Simulation summary

Within optB88-vdW, Na2Li2MoO4 (C2/m) is found to have a D(E) averaged from about 0.2 eV below to about 0.2 eV above E_F of 0.361 states/eV per atom, a spin polarisation in the vicinity of the Fermi level of 97.93 % and a maximum local spin moment of 1.551 μB.
Ca6In2O (Fm-3m) (-1% biaxial strain in the (110) plane) was studied in hybrid DFT (HSE06), where its V/N equals 27.5 Å³ per atom.
Li3Mg (Fm-3m) was studied in PET-OMat-S (machine-learned potential), where its Hill-averaged shear modulus G_H equals 6.68 GPa, its Young's modulus (Voigt–Reuss–Hill average) equals 17.87 GPa, its second-order elastic constant C11 equals 21.48 GPa, its second-order elastic constant C12 equals 16.79 GPa, its second-order elastic constant C44 equals 13.01 GPa and its VRH Poisson's ratio equals 0.338.
Within SCAN, MoCoGe (P6_3mc) (at 6 GPa) (remark: doubtful: it includes the strain energy of another functional's geometry) is found to have a relative enthalpy ΔH vs. the Pnma polymorph of 90.22 meV atom⁻¹.
Within SevenNet-l3i5 (machine-learned potential), LuSc3C3 (Cc) is found to have a V/N of 14.0 Å³ per atom.
Within DFT (LDA), Ga2AlB2N5 (Imm2) (+3.6% shear strain between [010] and [001]) (remark: doubtful) is found to have a reciprocal of the direction-averaged inverse hole effective mass of 0.802 m_0.
Within SevenNet-0 (machine-learned potential), Pt3Ag2Cu2 (I4mm) is found to have a softest optical mode frequency at q = 0 (negative if unstable) of 47.96 cm^-1.
Co3Cu5 (P4/mmm) was studied in DFT (PBEsol), where its ΔH_f equals 0.14 eV atom⁻¹.